Task: estimate the r²SCAN result for tetragonal ordered Sc0.5Al0.5N (space group I41/amd) ((001) plane strained biaxially by +0.75%).
Answer: unit-cell edge length a 4.406 Å, cell parameter along the c axis 8.330 Å, volumetric mass density 4.106 g cm⁻³, mean NN distance 2.027 Å, smallest first-neighbour distance of aluminum 1.972 Å and longest Al bond length in the first coordination shell 2.206 Å

Q: What does r²SCAN give for trigonal Nb4VMo (space group P-3m1)?
A: The unit-cell edge length a is 4.522 Å, the cell parameter along the c axis is 5.690 Å, the volumetric mass density is 8.546 g cm⁻³ and the mean NN distance is 2.771 Å.